First-principles data

Zn4Ba3Ge2 (010) surface [C2/m, no. 12], 8.8 Å thin film; DFT (r2SCAN); avg. NN distance r_NN: 2.731 Å; film thickness t from the outermost nuclear positions: 6.978 Å; closest atom–atom distance: 2.409 Å
OsLaRa2O6 (110) surface [Fm-3m, no. 225], 12.2 Å thin film; hybrid DFT (HSE06) (remark: not the ground state; doubtful: it includes the strain energy of another functional's geometry); surface energy: 1.2 J m⁻²
Cu3Au-type Pt3Ti, titanium-site gold (Au_Ti), 11.1% Au substitution; DFT (r2SCAN); mean density of states in a window of roughly ±0.4 eV centred on E_F: 0.420 states/eV per atom
Rh3ScY2, (010)-oriented film, t_film ≈ 14 Å, surface ∥ parent {110}_cubic, outermost Rh → Ir; HISS+SOC; mean density of states in a window of roughly ±0.2 eV centred on E_F: 0.412 states/eV per atom
SrAu2SiSe4 [I222], (010) surface, 11.6 Å film; DFT (PBEsol); electron affinity (EA): 3.9 eV
Al3Cu3Ni2 (10-10) surface [P-62m, no. 189], 16.8 Å thin film; DFT (r2SCAN); avg. NN distance r_NN: 2.451 Å; film thickness t from the outermost nuclear positions: 15.51 Å; closest atom–atom distance: 2.388 Å
ordered Hf2.5Ti0.5CN2 [P-3m1, no. 164], neutral missing hafnium atom (V_Hf) (site 1 of 3), 36-atom supercell; DFT (r2SCAN); average nearest-neighbor outward relaxation at the defect site: 0.116 Å; maximum displacement of a host atom from its unrelaxed position: 0.143 Å
CuNa5O2Te [P4/mmm, no. 123], tellurium-site antimony (Sb_Te), substitution level 1/4; r²SCAN+D3(BJ); ΔE_sub: 2.6 eV
Au4In2Sb [R-3m], (0001) surface, 13.2 Å film; DFT (r2SCAN); surface energy: 0.9 J m⁻²
Ni4PdV [F-43m, no. 216], neutral missing vanadium atom (Va_V), 24-atom cell, chemical potentials of the pure elements; DFT (r2SCAN); defect formation energy: 3.6 eV
alpha-lithium oxide, lithium-site nickel (Ni_Li), substitution level 1/32; r²SCAN+rVV10; total spin magnetic moment of the cell: 1 μ_B; maximum local spin moment: 0.921 μ_B
Zn2LaAs2 (11-20) surface [P-3m1, no. 164], 8.5 Å thin film; DFT (PBEsol); work function: 3.4 eV